- LaCl3 (10-10) surface, ligand transfer Cl* + Al(CH3)3 → CH3* + AlCl(CH3)2, which hands CH3 to a top La atom (originally bonded to 8 Cl), 1.96 nm² cell: r2SCAN+rVV10 QTAIM charge of the reacting La atom in the transition state 2.06 e, QTAIM charge of the reacting Cl atom in the transition state -0.82 e, QTAIM charge of the reacting Al atom in the transition state 2.39 e, QTAIM charge of the reacting C atom in the transition state -0.52 e